Computed values

Zr5As3S (space group #193); r2SCAN; size of the S NMR quadrupolar coupling CQ: 3.96 MHz; highest ν_NQR(S): 1.98 MHz
C12H18Cl2N2O2 (space group P-1); r2SCAN+rVV10; size of the N NMR quadrupolar coupling CQ: 1.07 MHz; highest ν_NQR(N): 0.860 MHz; main component Vzz of the EFG tensor at Cl: 2.17 ×10²¹ V/m²; ηQ(Cl): 0.58; size of the Cl NMR quadrupolar coupling CQ: 4.28 MHz; highest ν_NQR(Cl): 2.26 MHz
LaCu2Si (space group #166); r2SCAN; size of the Cu NMR quadrupolar coupling CQ: 24.1 MHz; highest ν_NQR(Cu): 12.1 MHz; main component Vzz of the EFG tensor at Si: 0.27 ×10²¹ V/m²; ηQ(Si): 0.00
KVO3 (space group #57); r2SCAN; size of the V NMR quadrupolar coupling CQ: 5.24 MHz; highest ν_NQR(V): 1.02 MHz
NaCaAlF6·H2O (space group P21/c); r2SCAN; size of the Ca NMR quadrupolar coupling CQ: 0.635 MHz; highest ν_NQR(Ca): 0.124 MHz; main component Vzz of the EFG tensor at Al: 0.43 ×10²¹ V/m²; ηQ(Al): 0.86; size of the Al NMR quadrupolar coupling CQ: 1.54 MHz; highest ν_NQR(Al): 0.416 MHz
Au2B2Se3S (space group C2); r2SCAN; size of the S NMR quadrupolar coupling CQ: 22.3 MHz; highest ν_NQR(S): 11.4 MHz
ZrTi2Al2 (space group #127); r2SCAN; size of the Ti NMR quadrupolar coupling CQ: 28.2 MHz; highest ν_NQR(Ti): 6.02 MHz; main component Vzz of the EFG tensor at Al: 2.30 ×10²¹ V/m²; ηQ(Al): 0.09; size of the Al NMR quadrupolar coupling CQ: 8.14 MHz; highest ν_NQR(Al): 2.44 MHz
RbK2H3 (space group #164); r2SCAN; size of the K NMR quadrupolar coupling CQ: 0.545 MHz; highest ν_NQR(K): 0.272 MHz
Hf2Ni2Rh4C (space group #139); r2SCAN; size of the Ni NMR quadrupolar coupling CQ: 8.60 MHz; highest ν_NQR(Ni): 4.30 MHz; main component Vzz of the EFG tensor at Rh: -4.23 ×10²¹ V/m²; ηQ(Rh): 0.86; main component Vzz of the EFG tensor at C: -0.31 ×10²¹ V/m²; ηQ(C): 0.00
Ru2OF5 (space group P3121); r2SCAN; size of the O NMR quadrupolar coupling CQ: 3.08 MHz; highest ν_NQR(O): 0.896 MHz
Sr2CaAmO6 (space group #14); r2SCAN; size of the Ca NMR quadrupolar coupling CQ: 0.801 MHz; highest ν_NQR(Ca): 0.159 MHz
Mn3SbO8 (space group #186); r2SCAN+U; size of the Sb NMR quadrupolar coupling CQ: 65.1 MHz; highest ν_NQR(Sb): 19.5 MHz
Co2CrO5 (space group #15); r2SCAN+U; size of the Cr NMR quadrupolar coupling CQ: 31.0 MHz; highest ν_NQR(Cr): 16.0 MHz
Nb2ZnIn (space group #123); r2SCAN; size of the Zn NMR quadrupolar coupling CQ: 18.9 MHz; highest ν_NQR(Zn): 5.67 MHz; main component Vzz of the EFG tensor at In: -14.8 ×10²¹ V/m²; ηQ(In): 0.00; size of the In NMR quadrupolar coupling CQ: 276 MHz; highest ν_NQR(In): 45.9 MHz
In2BiTe (space group #166); r2SCAN+rVV10; size of the Bi NMR quadrupolar coupling CQ: 69.2 MHz; highest ν_NQR(Bi): 11.5 MHz; main component Vzz of the EFG tensor at Te: -1.76 ×10²¹ V/m²; ηQ(Te): 0.00
BaMnN3 (space group Cmcm); r2SCAN; size of the Mn NMR quadrupolar coupling CQ: 26.7 MHz; highest ν_NQR(Mn): 8.01 MHz
Ca2MnNb2O8 (space group C2/c); r2SCAN+U; size of the Mn NMR quadrupolar coupling CQ: 25.7 MHz; highest ν_NQR(Mn): 7.66 MHz; main component Vzz of the EFG tensor at Nb: 2.85 ×10²¹ V/m²; ηQ(Nb): 0.22; size of the Nb NMR quadrupolar coupling CQ: 22.1 MHz; highest ν_NQR(Nb): 3.66 MHz
Ac2MgMnS6 (space group P21/c); r2SCAN; size of the Mn NMR quadrupolar coupling CQ: 12.7 MHz; highest ν_NQR(Mn): 3.80 MHz; main component Vzz of the EFG tensor at Ac: -10.8 ×10²¹ V/m²; ηQ(Ac): 1
ScHf2Fe4Si4 (space group #12); r2SCAN; size of the Hf NMR quadrupolar coupling CQ: 1237 MHz; highest ν_NQR(Hf): 261 MHz
SrLuCuSe2S (space group #63); r2SCAN; size of the Lu NMR quadrupolar coupling CQ: 125 MHz; highest ν_NQR(Lu): 25.3 MHz; main component Vzz of the EFG tensor at Cu: -0.174 ×10²¹ V/m²; ηQ(Cu): 0.64; size of the Cu NMR quadrupolar coupling CQ: 0.926 MHz; highest ν_NQR(Cu): 0.493 MHz
CaLaPtZn (space group #38); r2SCAN; size of the La NMR quadrupolar coupling CQ: 27.0 MHz; highest ν_NQR(La): 5.61 MHz; main component Vzz of the EFG tensor at Zn: 3.74 ×10²¹ V/m²; ηQ(Zn): 0.04; size of the Zn NMR quadrupolar coupling CQ: 11.0 MHz; highest ν_NQR(Zn): 3.31 MHz
MoSi2-type Ti2Zn (space group #139); r2SCAN; size of the Zn NMR quadrupolar coupling CQ: 4.00 MHz; highest ν_NQR(Zn): 1.20 MHz
CuAl2 (space group I4/mmm); r2SCAN; size of the Al NMR quadrupolar coupling CQ: 0.872 MHz; highest ν_NQR(Al): 0.262 MHz
HfNb2Cr8Al (space group #160); r2SCAN; size of the Al NMR quadrupolar coupling CQ: 0.680 MHz; highest ν_NQR(Al): 0.204 MHz
CsZnAlF6 (space group #74); r2SCAN; size of the Zn NMR quadrupolar coupling CQ: 10.3 MHz; highest ν_NQR(Zn): 3.06 MHz; main component Vzz of the EFG tensor at Al: 1.43 ×10²¹ V/m²; ηQ(Al): 0.03; size of the Al NMR quadrupolar coupling CQ: 5.05 MHz; highest ν_NQR(Al): 1.52 MHz
Rb2LiInAs2 (space group #72); r2SCAN+rVV10; size of the Li NMR quadrupolar coupling CQ: 0.077 MHz; highest ν_NQR(Li): 0.043 MHz; main component Vzz of the EFG tensor at In: -1.73 ×10²¹ V/m²; ηQ(In): 0.91; size of the In NMR quadrupolar coupling CQ: 32.2 MHz; highest ν_NQR(In): 5.00 MHz
KBa3NpS6 (space group R-3c); r2SCAN+rVV10; size of the Ba NMR quadrupolar coupling CQ: 42.8 MHz; highest ν_NQR(Ba): 21.6 MHz; main component Vzz of the EFG tensor at S: -1.11 ×10²¹ V/m²; ηQ(S): 0.80; size of the S NMR quadrupolar coupling CQ: 1.87 MHz; highest ν_NQR(S): 1.03 MHz
Rb3K3PbBr8 (space group #166); r2SCAN+rVV10; size of the K NMR quadrupolar coupling CQ: 0.858 MHz; highest ν_NQR(K): 0.445 MHz; main component Vzz of the EFG tensor at Pb: 0.84 ×10²¹ V/m²; ηQ(Pb): 0.00
MnZn6 (space group #225); r2SCAN; size of the Zn NMR quadrupolar coupling CQ: 21.3 MHz; highest ν_NQR(Zn): 6.27 MHz
Li2SrTiO4 (space group #152); r2SCAN; size of the Sr NMR quadrupolar coupling CQ: 47.3 MHz; highest ν_NQR(Sr): 7.55 MHz; main component Vzz of the EFG tensor at Ti: 3.39 ×10²¹ V/m²; ηQ(Ti): 0.54; size of the Ti NMR quadrupolar coupling CQ: 20.2 MHz; highest ν_NQR(Ti): 4.20 MHz
MgCl2·10H2O (space group #12); r2SCAN+rVV10; size of the Cl NMR quadrupolar coupling CQ: 3.47 MHz; highest ν_NQR(Cl): 1.92 MHz
Sc2MgN (space group #63); r2SCAN; size of the N NMR quadrupolar coupling CQ: 0.432 MHz; highest ν_NQR(N): 0.401 MHz